crystal; space group; case; method; volume [Å³ per atom]
MgCN2; R-3m; -2% uniaxial strain along [0001]; DFT-r2SCAN; 10.8